CuAgZnSnS4 (I-4) was studied in MACE-MPA-0 (machine-learned potential), where its shear modulus (Hill average) equals 19.87 GPa, its Young's modulus (Hill average) equals 53.62 GPa, its energy of mixing from Cu2ZnSnS4 and Ag2ZnSnS4 in the I-42m structure equals 5.132 meV/atom, its Poisson's ratio (Hill average) equals 0.349, its longitudinal speed of sound in a polycrystal equals 4.332 km/s and its transverse speed of sound in a polycrystal equals 2.084 km/s.

Fe2CoPt3 (001) (P2/m) (13.0 Å thick layer) was studied in r2SCAN+rVV10, where its net moment equals 1.6 μB/atom.